DFT results

HfGa2Al (I4/mmm); HSE06 hybrid DFT; energy of formation -0.4 eV per atom
Ca2SbH (P4/nmm); DFT (PBEsol); energy of formation -0.9 eV per atom
NbMo3 (Fm-3m); DFT (PBEsol); energy of formation -0.1 eV per atom
Zn3NCl2I (Pm); PBEsol+D3(BJ); energy of formation -0.8 eV per atom